Computed values

gaseous WH2F, name: fluorodihydridotungsten | PBE0-D3(BJ)//ωB97X-D3(BJ) (remark: the doublet is spin-contaminated, so the true gap may differ much) | ΔE$_{el}$(quartet → doublet): 0.56 eV
SiH$_3$SiH$_2$* → SiH$_3$* + SiH$_2$* on Cu(111) | RPBE//rev-vdW-DF2 | intrinsic activation energy of the surface step, from the adsorbed reactant: 0.16 eV
amorphous HfO$_2$ film surface with an areal OH density of 6.7/nm², HfCl4 adsorbed on a full inhibitor layer of 2,2,6,6-tetramethyl-3,5-heptanedione (enol) (bound by Hthd + OH* → C11H19O2* + H2O; 1.7 per nm²), less one molecule per cell,, 1.19 nm² cell | transition-state theory on r2SCAN+rVV10 (remark: not checked against measurements; one patch of a glass that a learned potential made; with estimated vibrations) | Arrhenius activation energy of molecular desorption at 250 °C: 2.65 eV | base-10 logarithm of the Arrhenius A factor for non-dissociative desorption in s⁻¹ at 250 °C: 18.2 | log10 of the molecular desorption rate constant in s⁻¹ at 150 °C: -13.4 | log10 of the molecular desorption rate constant in s⁻¹ at 250 °C: -7.4 | log10 of the molecular desorption rate constant in s⁻¹ at 350 °C: -3.3
gaseous Ru(iPr-amd)3, iPr-amd: N,N'-diisopropylacetamidinato | PBE0-D3(BJ) | shortest Ru-N distance, centre to ligand: 2.082 Å | maximum Ru-N distance between the central atom and its ligands: 2.095 Å | intrinsic atomic orbital charge on the central Ru: 1.01 e | QTAIM atomic charge q(Ru) at the central atom: 1.40 e
diamond cubic Si (Fd$\bar{3}$m), Sb–C complex (Sb$_\text{Si}$–C$_\text{i}$), charge 0, Cs symmetry, atom: the defect's C, with 3 Si as neighbours | DFT (r2SCAN) | on-site IFC along the stiffest principal axis (rest of the lattice fixed): 37.9 eV/Å² | on-site IFC (intermediate axis, other atoms fixed): 26.8 eV/Å² | self-force constant along the softest principal axis with the rest of the lattice frozen: 1.85 eV/Å²
amorphous In$_2$O$_3$, O atom (bonded to 4 In at 2.07 to 2.31 Å), defect-free, quenched sample 2 | HSE06 on r2SCAN geometries (remark: such values missed their lab check; a learned potential made the glass) | ¹⁷O quadrupole coupling C_Q (eQV_zz/h): -3.01 MHz
gas-phase dissociative electron attachment e⁻ + GaMe2(OH) → GaMe(OH)⁻ + CH3 | B2GP-PLYP-D3(BJ)//ωB97X-D3(BJ) (remark: not checked against measurements) | thermochemical threshold E$_{th}$(0 K): 1.83 eV
am-InGaZnO$_4$ with a surface OH concentration of 6.9 per nm², O atom (in C10H14InO4; bonded to C and In; accepting an H bond from O; one of 4 alike) of the adsorbed product of the step O-H* + In(acac)3 → O-In(acac)2* + Hacac, coverage 0.86 per nm² | r2SCAN+rVV10 (remark: one small patch, and a learned potential made the glass; the surface is metastable, as it has a lower form; the product may have lower forms) | oxygen–carbon bond length: 1.28 Å | oxygen–indium bond length: 2.19 Å | H···acceptor distance of the hydrogen bond accepted from O: 1.85 Å | vertical distance above the highest heavy atom of the adsorbate-free surface: -0.1 Å